Simulation summary

| Formula | Space group | Method | Compression modulus [GPa] |
|---|---|---|---|
| H1 Ir1 S1 Se1 | R3m | MACE-MPA-0 (machine-learned potential) | 44 |